DFT results

When low-density a-InGaZnO4 containing one V_O, ρ = 5.53 g cm⁻³ (simulation cell of 168 atoms, sample ID 2) is calculated with HSE06 (relaxed in HSE06) (remark: a learned potential made the glass; not checked against measurements; the RPA puts such levels lower in energy), the (+2/0) charge transition level below the conduction band minimum, between the most stable site of each charge state is -0.08 eV.